First-principles data

pair of neutral Cl and Ir atoms in vacuum, lowest electronic state found, spin-unrestricted | scalar-relativistic r2SCAN | expectation value of S² (1.3 Å apart) 2.01 | expectation value of S² (1.4 Å apart) 2.02 | expectation value of S² (1.5 Å apart) 2.02 | expectation value of S² (1.6 Å apart) 2.02 | expectation value of S² (1.8 Å apart) 2.03 | expectation value of S² (2 Å apart) 2.01
hydroxylated β-Ga2O3(010), with 5.8 terminal OH and 5.8 bridging OH per nm², surface O atom (bonded to 2 Ga, and to Hf of the adsorbate; 1.8 Å below the adsorbate-free surface's top heavy atom) beside the adsorbed product of the step O-H* + HfCl4 → O-HfCl3* + HCl, coverage 0.73 per nm² | HSE06 ΔSCF on r2SCAN+rVV10 geometries (remark: its lab check passed, but had no case like this; the product may have lower forms) | core-level O 1s binding energy (from the vacuum level of the adsorbate-free surface, calibrated to one measured line) 536.00 eV | core-level O 1s binding-energy shift (relative to the substrate's own line) 0.24 eV
cyclo[C(CH2CH3)(SiI)CHCHCHCH] adsorbed on Ni/Si-terminated NiSi(111) | rev-vdW-DF2 | Si-I bond length within the adsorbate 2.50 Å
amorphous InGaZnO4 of low density (4.75 g/cm³), O atom (bonded to 1 Ga and 2 Zn; 2.99 Å from the defect) at interstitial H (charge -1; as H on metal; nearest metals Zn at 1.7 Å, In at 2.1 Å, Zn at 2.9 Å, In at 2.9 Å and Ga at 3.3 Å) | r2SCAN (remark: such values missed their lab check; a learned potential made the glass; usually not the lowest form at this charge) | quadrupole coupling C_Q of ¹⁷O 5.11 MHz | field-gradient asymmetry η 0.17
methylated amorphous SiO2 (a model of SiOCH), with 2.8 Si-CH3 and 1.4 OH per nm², reaction [C4H12NSi]* + Ru(dmbd)(CO)3 → [C4H12NSi]Ru(dmbd)(CO)2* + CO (Ru(dmbd)(CO)3 = tricarbonyl(2,3-dimethylbutadiene)ruthenium) at a full inhibitor layer of bis(dimethylamino)dimethylsilane (bound by SiMe2(NMe2)2 + H* → SiC4H12N* + C2H7N; 0.7 per nm²), 1.45 nm² cell, gas at 10 Pa | transition-state theory on rev-vdW-DF2//r2SCAN+rVV10 (remark: not checked against measurements; an unconfirmed saddle; one patch of a glass that a learned potential made; the slab may have a lower form; with estimated vibrations) | log10 of the net rate per site in s⁻¹, ignoring competing reactions (150 °C) -17.4 | log10 of the net rate per site in s⁻¹, ignoring competing reactions (250 °C) -14.6 | log10 of the net rate per site in s⁻¹, ignoring competing reactions (350 °C) -12.6
Mo (110), bare, reaction C5HF6O2* + H2 → Hhfac + H* at a full inhibitor layer of hexafluoroacetylacetone (enol) (bound by Hhfac → C5HO2F6* + ½ H2; 2.6 per nm²), 1.54 nm² cell | rev-vdW-DF2//r2SCAN+rVV10 (remark: r2SCAN+rVV10 missed its lab check on layers' densities and losses) | activation barrier (from the adsorbed state) 1.28 eV | transition-state energy (relative to the separated reactants) 0.92 eV | largest barrier from a minimum on the path itself 2.09 eV | reaction energy (from the separated reactants to the adsorbed products) -0.03 eV | reaction energy (from the separated reactants to the separated products) 2.56 eV | desorption energy of the gaseous product 2.59 eV
Si-I, interstitial zinc, net spin 0 μB at charge +2 and 1 μB at charge +1 | r2SCAN | mass-weighted displacement ΔQ between the charge states (+2/+1) 0.28 amu^½ Å | largest displacement of an atom between the charge states (+2/+1) 0.01 Å
aluminum on the gallium site with added hydrogen near the interface of a-HfO2 on a-InGaZnO4, 6.4 Å into the amorphous InGaZnO4 from interface 1 | r2SCAN (remark: one site in one model; this method missed its lab check) | O-H bond length (charge state +1) 0.978 Å | harmonic O-H stretch wavenumber (charge state +1) 3437 cm-1 | anharmonic O-H stretch wavenumber (charge state +1) 3159 cm-1 | harmonic O-D stretch wavenumber (charge state +1) 2502 cm-1 | anharmonic O-D stretch wavenumber (charge state +1) 2356 cm-1